Simulation summary

Q: What does LDA give for polar orthorhombic HfO$_{2}$ (space group Pca2₁) ((111) film at 0% biaxial strain, uniform polarization reversal through the tetragonal structure) (remark: not checked against measurements)?
A: The barrier height for polarization switching is 79.7 meV per formula unit and the spontaneous polarization P$_{s}$ (half the switched charge along c) is 56.8 μC/cm2.